Ti-doped Rh Σ5 (210)[001] symmetric tilt grain boundary (fcc), Rh-site substitution, d = 1.2 Å from the GB plane, GB area per solute 0.81 nm² by DFT (r2SCAN) (remark: this method missed its lab check) → ΔE_seg (bulk Rh substitutional reference, negative = exothermic segregation) -0.05 eV